With harmonic transition-state theory on r2SCAN+rVV10//rev-vdW-DF2, we obtain for the reaction NH3* → NH2* + H* on Mo(321) precovered with 3.0 (CH3)3CN per nm² (1.67 nm² cell) (remark: the same calculation in rev-vdW-DF2 missed its lab check on clean surfaces' barriers; the layer rearranges into a lower form than its reference; the layer has a lower arrangement that the search missed; counts from the reactant's rearranged layer; the top may be too high, as its layer is in a higher form than the reactant's; the search may have missed a lower arrangement of the layer) a log10 of the forward rate constant in s⁻¹ at 200 °C of 7.2, a log10 of the forward rate constant in s⁻¹ at 300 °C of 8.2 and a log10 of the forward rate constant in s⁻¹ at 400 °C of 8.9.

Calculations on N2O* → NO* + N* on Ru(0001) with 1.3 1,5-cyclooctadiene molecules per nm² preadsorbed (1.59 nm² cell, cod: 1,5-cyclooctadiene) with harmonic transition-state theory on r2SCAN+rVV10//rev-vdW-DF2 (remark: the same calculation in rev-vdW-DF2 missed its lab check on clean surfaces' barriers) yield a log10 of the forward rate constant in s⁻¹ at 200 °C of 11.5, a log10 of the forward rate constant in s⁻¹ at 300 °C of 11.7, a log10 of the forward rate constant in s⁻¹ at 400 °C of 11.9, a log10 of the reverse rate coefficient in s⁻¹ per surface site at 300 °C, for unit coverages of the reacting species of -7.8 and a common logarithm of the reaction probability per surface collision from the gas phase at 300 °C, layer blocking not included of 0.0.

With harmonic transition-state theory on rev-vdW-DF2, we obtain for the reaction Ir(C2H4)2(acac)* → Ir(CH3C(O)CC(CH3)O)(C2H4)2* + H* on Ir(111) precovered with 2.5 acac per nm² (1.61 nm² cell, acac: acetylacetonate) (remark: this method missed its lab check on clean surfaces' barriers; the barrier may be far too high, as the path may not begin at the reactant's lowest pose; may be too fast, as any rise to the separated fragments isn't counted) a log10 of the forward rate constant in s⁻¹ at 200 °C of -2.2, a log10 of the forward rate constant in s⁻¹ at 300 °C of -0.3 and a log10 of the forward rate constant in s⁻¹ at 400 °C of 1.1.

Calculations on the reaction RuH(PF3)* → Ru(PF3)* + H* on Al/Ru-terminated RuAl(110) with harmonic transition-state theory on optB88-vdW//rev-vdW-DF2 (remark: the same calculation in rev-vdW-DF2 missed its lab check on barriers; a ligand is bound by another atom than usual; the barrier may be far too high, as the path may not begin at the reactant's lowest pose) yield a log10 of the forward rate constant in s⁻¹ at 200 °C of 8.2, a log10 of the forward rate constant in s⁻¹ at 300 °C of 9.2 and a log10 of the forward rate constant in s⁻¹ at 400 °C of 9.9.

Calculations on the bond-breaking step NH3* → NH2* + hydrogen adatom on rhodium (211) with a preadsorbed CH2CHCH2 density of 2.8 nm⁻² (slab cell with a surface area of 1.07 nm²) with harmonic transition-state theory on optB88-vdW//rev-vdW-DF2 (remark: the same calculation in rev-vdW-DF2 missed its lab check on clean surfaces' barriers) yield a log10 of the forward rate constant in s⁻¹ at 200 °C of 1.2, a log10 of the forward rate constant in s⁻¹ at 300 °C of 3.3, a log10 of the forward rate constant in s⁻¹ at 400 °C of 4.7, a log10 of the reverse rate coefficient in s⁻¹ per surface site at 300 °C, for unit coverages of the reacting species of 2.6 and a common logarithm of the reaction probability per surface collision from the gas phase at 300 °C, layer blocking not included of -5.3.

Calculations on the reaction Al(N(CH3)2)2(acac)* → Al(N(CH3)2)(acac)* + N(CH3)2* on Al-terminated NiAl(100) (acac: acetylacetonate) with harmonic transition-state theory on r2SCAN+rVV10//rev-vdW-DF2 (remark: the same calculation in rev-vdW-DF2 missed its lab check on barriers) yield a log10 of the forward rate constant in s⁻¹ at 200 °C of 6.5, a log10 of the forward rate constant in s⁻¹ at 300 °C of 7.7, a log10 of the forward rate constant in s⁻¹ at 400 °C of 8.5, a log10 of the reverse rate coefficient in s⁻¹ per surface site at 300 °C, for unit coverages of the reacting species of 4.1 and a log10 of the reactive sticking probability at 300 °C of 0.0.